Formula  Symmetry  Case  Theory  Remark  Result
NpNi2  #12  zirconium replacing neptunium, on 1 of 12 sublattice sites  PET-OMat-S (machine-learned potential)  doubtful  substitution energy E_sub -0.67 eV
PtPdSi  #38  (010)-oriented surface, d_slab = 9.3 Å  r2SCAN  doubtful: the cells may differ in a second way, such as a distortion that only some of them made, so their differences needn't come from the stated change  E_surf 1.91 J/m^2
NbWPd2Si2  #11  (010)-oriented surface, d_slab = 7.4 Å  r2SCAN  -  calculated band gap 0.00 eV
Pt3Bi2Se2  I213  -  HISS  -  density of electronic states g(E) within roughly 0.4 eV on either side of the Fermi level 0.176 states/eV per atom
ordered BiSbS0.5Te2.5  #8  nanosheet, 2-layer-thick film  r2SCAN+D3(BJ)  -  hole effective mass (harmonic mean over directions) 0.730 m_0
tetragonal LaVO4  -  zinc replacing vanadium, on 1 of 6 sublattice sites  PBEsol  -  net spin magnetization integrated over the cell 3 μB; largest on-site spin moment 0.527 μB
Mo6CoPt  P4/mmm  -  r2SCAN  -  lattice parameter a 3.916 Å; unit-cell parameter c 7.724 Å
MgLa2Ge2  #127  neutral lanthanum self-interstitial, 30-atom cell, chemical potentials of the pure elements  SCAN+rVV10  doubtful: it includes the strain energy of another functional's geometry  formation energy 2.50 eV